Calculated properties

An In atom (bonded to 6 O at 2.06 to 2.42 Å) in amorphous In-Ga-Zn oxide (In:Ga:Zn = 4:1:1) (defect-free, quenched sample 3) was studied in HSE06 on r²SCAN geometries (remark: such values missed their lab check, which had only other elements; a learned potential made the glass), where its C_Q(¹¹⁵In) equals 336 MHz.
The reaction [C8H11O2Si]* + Ru(tmm)(CO)3 → [C8H11O2Si]Ru(tmm)(CO)2* + CO (Ru(tmm)(CO)3 = tricarbonyl(trimethylenemethane)ruthenium) at a full inhibitor layer of trimethoxy(phenyl)silane (bound by SiPh(OMe)3 + H* → SiC8H11O2* + CH4O; 2.1 per nm²), less one molecule per cell, on amorphous SiO2 with 4.1 OH per 100 Å² of surface (1.45 nm² surface unit cell, gas-phase pressure of 10 Pa) was studied in transition-state theory on r²SCAN+rVV10 (remark: not checked against measurements; an unconfirmed saddle; one patch of a glass that a learned potential made; the reference layer relaxed to a lower form; the separated products may be too high; the slab has a lower form; with estimated vibrations), where its log₁₀ of the net reaction rate per surface site (s⁻¹) at 150 °C, side reactions ignored equals -21.6, its log₁₀ of the net reaction rate per surface site (s⁻¹) at 250 °C, side reactions ignored equals -17.8 and its log₁₀ of the net reaction rate per surface site (s⁻¹) at 350 °C, side reactions ignored equals -15.2.
The 10 O atoms (those within 4 Å of the defect) at an O vacancy (charge +2; the missing O was bonded to 1 Ga and 2 Zn; nearest metals Zn at 2.3 Å, Zn at 3.0 Å, Ga at 3.4 Å, Zn at 3.5 Å and Ga at 3.6 Å) in amorphous InGaZnO4 was studied in DFT-r2SCAN (remark: not checked against measurements; a learned potential made the glass; includes a lasting rearrangement of the glass; without the cell's charged background, about 0.2 eV higher per unit of positive charge), where its mean initial-state O 1s core-level shift (CLS) in binding energy vs. the same atoms without the defect equals 0.02 eV.
Mo(HCl)(NH2)Cl2 adsorbed on Mo/N-terminated β-Mo2N(001) was studied in rev-vdW-DF2 (remark: some starts fell apart, so it may be short-lived), where its N–H bond distance in the adsorbate equals 1.03 Å.